Simulation summary

At the LDA on r2SCAN+rVV10 geometries level, a ferroelectric o-phase (Pca21) Hf0.5Zr0.5O2 (001) layer between two grounded W (110) contacts (8 cation planes thick, ordered alloy, bcc W strained to fit the film, abrupt single-domain model, polarization counted from cubic fluorite, with 1/2 O added for each outermost cation at its top interface, at the bottom electrode) (remark: the same calculation in r2SCAN+rVV10 missed its lab check; includes any change in the interface's bonding) shows a change in the electron barrier on polarization switching (pointing away from the electrode minus toward it) of -0.45 eV.